Calculated properties

HSE06@PBE run on anti-CdCl2-type Cs₂O finished: computed VBM–CBM gap = 2.29 eV; vs expt.: band gap 2.1 eV (n-type, approximate)
PBEsol run on BaPbTi₂O₆ in I4mm, biaxially strained by +1.6% in the (001) plane (remark: doubtful) finished: hole conductivity effective mass (directional harmonic mean) = 0.941 m0
PBEsol run on MoO₃, free-standing 2D crystal finished: hole conductivity effective mass (directional harmonic mean) = 1.183 m0
PBEsol run on Y₂PF₃ in Cmmm finished: average volume per atom = 23.3 Å^3/atom